Compound  Space group  System  Theory  Remark  Result
W$_{3}$Mo  P2/m  -  PBEsol+SOC  -  D(E) averaged from about 0.2 eV below to about 0.2 eV above E$_{F}$ 0.463 states/eV per atom; ⟨v$_{F}$⟩ 7.256 10⁵ m/s
Al$_{2}$In$_{3}$N$_{3}$As$_{2}$  R3m  -  r2SCAN-L  doubtful  D(E) averaged from about 0.2 eV below to about 0.2 eV above E$_{F}$ 0.099 states/eV per atom
RuW$_{2}$Ta$_{3}$  Cmm2  -  optB88-vdW  -  D(E) averaged from about 0.2 eV below to about 0.2 eV above E$_{F}$ 0.840 states/eV per atom
SnZnRhIr  F$\bar{4}$3m  on the lattice of IrRhZnGa  r2SCAN-L  -  D(E) averaged from about 0.2 eV below to about 0.2 eV above E$_{F}$ 0.477 states/eV per atom; ⟨v$_{F}$⟩ 4.203 10⁵ m/s
ScLaAs  P4/nmm  -  WC  -  D(E) averaged from about 0.2 eV below to about 0.2 eV above E$_{F}$ 1.303 states/eV per atom
Ni$_{2}$PtFe  P4/mmm  -  DFT-LDA  -  D(E) averaged from about 0.2 eV below to about 0.2 eV above E$_{F}$ 1.054 states/eV per atom; ⟨v$_{F}$⟩ 2.733 10⁵ m/s; spin polarisation of the electronic states near the Fermi level -53.12 %; largest atomic spin magnetic moment 2.828 μ_B
AlGa$_{4}$N$_{4}$Sb  R3m  -  TPSS  -  D(E) averaged from about 0.2 eV below to about 0.2 eV above E$_{F}$ 0.115 states/eV per atom
MgMoCu2  P4/mmm  -  WC  -  D(E) averaged from about 0.2 eV below to about 0.2 eV above E$_{F}$ 0.466 states/eV per atom; ⟨v$_{F}$⟩ 5.434 10⁵ m/s
Mo$_{4}$WC$_{5}$  P$\bar{6}$m2  -  r2SCAN meta-GGA  -  D(E) averaged from about 0.2 eV below to about 0.2 eV above E$_{F}$ 0.191 states/eV per atom
TiGe  Immm  -  DFT-LDA  -  D(E) averaged from about 0.2 eV below to about 0.2 eV above E$_{F}$ 0.710 states/eV per atom
Au2ZnSnTe4  I-42m  on the lattice of Ag2ZnSnTe4  r2SCAN meta-GGA  -  D(E) averaged from about 0.2 eV below to about 0.2 eV above E$_{F}$ 0.125 states/eV per atom
Sn$_{2}$In$_{7}$  P$\bar{3}$1m  -  WC  doubtful  D(E) averaged from about 0.2 eV below to about 0.2 eV above E$_{F}$ 0.460 states/eV per atom